DFT results

| formula | case | theory | remark | result |
|---|---|---|---|---|
| reaction [Ti(OH)3(H2O)3](aq) ⇌ [Ti(OH)4(H2O)2]⁻(aq) + H⁺(aq) | - | PBE0-D3(BJ)/SMD//B3LYP-D4 with 12 explicit outer waters | the same calculation in ωB97M-V/SMD missed its lab check; the method's mean absolute error on like measurements is 2.2 log units | pKa at 25 °C 11.0 |
| gaseous HfHCl3 | name: trichlorohydridohafnium | ωB97X-D3(BJ) | - | Hirshfeld charge on the Hf atom 0.66 e; Hirshfeld charge on the H atom -0.16 e; Hirshfeld charge on each Cl atom -0.17 e |
| reaction AlH2(acac)* → AlH(acac)* + H* on Cu(111) | acac: acetylacetonate | RPBE//rev-vdW-DF2 | the saddle is mainly another motion than the bond's breaking; further bonds break past the saddle | activation barrier from the adsorbed reactant 0.07 eV; energy of the transition state relative to the gas-phase reactant -0.18 eV |
| gas-phase reaction WF5(NCO) → WF5 + NCO | - | a collision-limit estimate on ωB97M(2)//PBE0-D3(BJ) | not checked against measurements | log10 of an upper bound on the high-pressure rate constant in s⁻¹ (200 °C) -20.3; log10 of an upper bound on the high-pressure rate constant in s⁻¹ (300 °C) -13.3; log10 of an upper bound on the high-pressure rate constant in s⁻¹ (400 °C) -8.4 |